Calculated properties

compound  space group  method  result  measured
Zn(IO3)2·2H2O  No. 2  r²SCAN+rVV10  calculated least direct gap with spin-orbit coupling 3.99 eV  -
U2O2Cl4F  No. 65  r²SCAN+U  hole mass (along b) 2.0 m_e; hole mass (along a) 3.8 m_e  -
scandium gold carbide (Sc6AuC4)  No. 63  DFT-r2SCAN  interband ε2 (3 eV) 8.8; interband ε2 (5 eV) 6.9  -
VCo4Al5 intermetallic  No. 123  DFT-r2SCAN  field gradient Vzz (V) 0.14 ×10²¹ V/m²; field gradient's asymmetry (V) 0.00; quadrupole coupling size (V) 0.174 MHz; highest NQR line (V) 0.037 MHz  -
LaPd5Ga7 intermetallic  No. 44  DFT-r2SCAN  volume 17 Å³/atom  -
NaLi2ICl6  No. 1  DFT-HSE06  calculated band gap 3.1 eV  -
lanthanum rhodium carbide (LaRhC2)  No. 9  DFT-r2SCAN  field gradient Vzz (La) 5.10 ×10²¹ V/m²; field gradient's asymmetry (La) 0.60; quadrupole coupling size (La) 25.4 MHz; highest NQR line (La) 5.23 MHz; field gradient Vzz (Rh) 19.5 ×10²¹ V/m²; field gradient's asymmetry (Rh) 0.15  -
TaFeRuPt intermetallic  No. 47  DFT-r2SCAN  reflectance (450 nm) 63 %; reflectance (550 nm) 59 %; reflectance (633 nm) 58 %; reflectance (650 nm) 57 %  -
FeGeOTe  No. 57  r²SCAN+rVV10  electron effective mass 2.20 m_e  -
C10H6F4I2N2S  P-1  r²SCAN+rVV10  distance to the next valence band 0.22 eV  -
BeS  P-3m1  r²SCAN+rVV10  bulk modulus 42 GPa  BeS (F-43m): bulk modulus = 105 GPa
Mg4In2Bi intermetallic  No. 63  DFT-r2SCAN  interband ε2 (0.5 eV) 67; interband ε2 (0.75 eV) 58; interband ε2 (1 eV) 42; interband ε2 (1.25 eV) 42; interband ε2 (1.5 eV) 37; interband ε2 (2 eV) 28  -